crystal  space group  method  result
Mg4MnPt5 intermetallic  P4/mmm, No. 123  DFT (r2SCAN)  resistivity times mean free path along worst axis 19.3 ×10⁻¹⁶ Ω m²
K2CaI2Br2  Immm, No. 71  r2SCAN+rVV10  hole mass (along a) 0.44 m_e; hole mass (along c) 4.6 m_e; hole mass (along b) 5.1 m_e
potassium lanthanum copper sulfide KLa2CuS4  Cmcm, No. 63  r2SCAN+rVV10  electron effective mass 0.80 m_e
ScPt2Cu  Pmmm  DFT (r2SCAN)  mean Bader charge (Sc) 1.66 e; mean Bader charge (Pt) -0.96 e; mean Bader charge (Cu) 0.25 e